Simulation summary

| Formula | Symmetry | Theory | Remark | ΔH_mix relative to InTe (I4/mcm) and InS (I4/mcm) [meV per atom] |
|---|---|---|---|---|
| In4Te3S | Fmm2 | DFT-r2SCAN | doubtful: the cell and its end members may not have kept one structure | 17.58 |
| In4TeS3 | Fmm2 | r2SCAN-L | doubtful: the cell and its end members may not have kept one structure | 23.71 |